Pb₂ScSbO₆ (P4/mmm), -2% axial strain in the [110] direction
functional: optB88-vdW
harmonic mean of the directional hole effective masses: 0.553 m₀

PtZrS₄ (P2/m), (100)-plane biaxial strain: -1%
functional: PBE+D3(BJ)
harmonic mean of the directional hole effective masses: 0.520 m₀
strain energy per atom: 1.984 meV per atom
mean biaxial stress (tension positive): -1.467 GPa

Sn₂Pb₄P₂O₁₃ (Imm2)
functional: PBEsol
harmonic mean of the directional hole effective masses: 0.863 m₀

GaY₂N₃ (I4/mmm)
functional: r2SCAN
harmonic mean of the directional hole effective masses: 0.398 m₀
isotropic shear modulus μ (Hill approximation): 109.6 GPa
polycrystalline Young's modulus (Hill): 268.3 GPa
elastic constant C11: 308.4 GPa
elastic constant C12: 52.05 GPa